DFT results

Crystal & Case & Method & Remark & Result \\
\hline
ZnO (hexagonal, P63mc) with 2.78% Ca occupancy on the Zn site (1.2×10²¹ cm⁻³) & periodic array of neutral dopants, at the undoped r2SCAN lattice, no spin-orbit coupling & LAK on r²SCAN geometries & not checked against measurements & VBM shift upon doping, with host-core alignment -0.007 eV; remaining spectral weight at the top of the valence band 96 %; Ca character at the top of the valence band 0.2 %; energy shift of the bottom of the conduction band on doping, with the cores of the host atoms lined up 0.079 eV; spectral weight retained by the conduction band edge 96 %; Ca character at the bottom of the conduction band 0.6 % \\
2H-WS2 (P63/mmc) with As on 1% of the S sites (3.7×10²⁰ cm⁻³) & bulk layered crystal, periodic array of neutral dopants, at the undoped r2SCAN+rVV10 lattice, no spin-orbit coupling & r²SCAN on r²SCAN+rVV10 geometries & not checked against measurements & VBM shift upon doping, with host-core alignment 0.041 eV; remaining spectral weight at the top of the valence band 98 %; As character at the top of the valence band 1.2 %; energy shift of the bottom of the conduction band on doping, with the cores of the host atoms lined up 0.012 eV; spectral weight retained by the conduction band edge 99 %; As character at the bottom of the conduction band 0.2 % \\